{"compound": "Rh3GeBi2", "space_group": "Cm", "system": "Pb at the Bi position (Pb_Bi), 1/12 substitution", "method": "AM05", "DOS near EF (about ±0.4 eV) [states/eV per atom]": 0.545}
{"compound": "NbVMo2", "space_group": "Fm-3m", "system": "neutral vanadium on the Nb site, simulation box of 32 atoms", "method": "GGA-PBEsol", "DOS near EF (about ±0.4 eV) [states/eV per atom]": 0.749}
{"compound": "GeSi5C2", "space_group": "P3m1", "method": "GGA-PBEsol", "DOS near EF (about ±0.4 eV) [states/eV per atom]": 0.264}
{"compound": "cubic perovskite BaMoO3", "space_group": "Pm-3m", "system": "Te substituting for Mo, 25% Te", "method": "AM05", "remark": "doubtful: the cell's symmetry or starting geometry may have kept it from a lower structure", "DOS near EF (about ±0.4 eV) [states/eV per atom]": 0.360}
{"compound": "Ti2AgAl3", "space_group": "P3m1", "method": "r²SCAN", "DOS near EF (about ±0.4 eV) [states/eV per atom]": 0.633}
{"compound": "V3Cr5", "space_group": "P4/mmm", "system": "neutral Cr vacancy (next to 9 Cr and 5 V), 32-atom cell", "method": "DFT-LDA", "DOS near EF (about ±0.4 eV) [states/eV per atom]": 0.872}
{"compound": "MgSc3N", "space_group": "P1", "system": "neutral Sc vacancy (V_Sc) (site 3 of 6), simulation box of 30 atoms", "method": "HISS", "DOS near EF (about ±0.4 eV) [states/eV per atom]": 0.622}
{"compound": "V5Ni", "space_group": "C2/m", "system": "Cr at the vanadium position (Cr_V) (site 1 of 3), 1/20 substitution", "method": "GGA-PBEsol", "DOS near EF (about ±0.4 eV) [states/eV per atom]": 1.190}
{"compound": "Sc2Zn3Si", "space_group": "Fmmm", "method": "SG4", "DOS near EF (about ±0.4 eV) [states/eV per atom]": 0.551}
{"compound": "ScMnFeB2", "space_group": "I-4m2", "method": "GGA-PBEsol", "DOS near EF (about ±0.4 eV) [states/eV per atom]": 0.638, "degree of spin polarisation around EF [%]": 26.97, "G_VRH [GPa]": 72.61, "modulus of elasticity (Hill average) [GPa]": 195.9, "elastic constant C11 [GPa]": 270.9, "elastic constant C12 [GPa]": 264.3}
{"compound": "Ba4Zn", "space_group": "I4/m", "method": "HSE12s", "DOS near EF (about ±0.4 eV) [states/eV per atom]": 1.160}
{"compound": "Ba2AuAg3Sn4", "space_group": "P-4m2", "method": "r²SCAN", "DOS near EF (about ±0.4 eV) [states/eV per atom]": 0.463}
{"compound": "Ti3IrPdIn3", "space_group": "P-6", "system": "Mn substituting for Ti, 1 in 9", "method": "vdW-DF2", "DOS near EF (about ±0.4 eV) [states/eV per atom]": 0.784, "degree of spin polarisation around EF [%]": 0.91, "net magnetic moment of the simulation cell (spin only) [μB]": 3.979, "maximum spin magnetic moment on a single atom [μB]": 3.498}
{"compound": "TiMoB4", "space_group": "P6/mmm", "method": "rVV10", "DOS near EF (about ±0.4 eV) [states/eV per atom]": 0.359}
{"compound": "Mg2Ni3As", "space_group": "P63/mmc", "method": "GGA-PBEsol", "DOS near EF (about ±0.4 eV) [states/eV per atom]": 0.521}
{"compound": "RuCo3CuAl3", "space_group": "P4mm", "system": "neutral Ru on the Al site (Ru_Al) (next to 8 Al, 4 Co, 1 Cu and 1 Ru), simulation box of 32 atoms", "method": "SOGGA", "DOS near EF (about ±0.4 eV) [states/eV per atom]": 0.800, "degree of spin polarisation around EF [%]": -49.89, "net magnetic moment of the simulation cell (spin only) [μB]": 16.27, "maximum spin magnetic moment on a single atom [μB]": 1.692}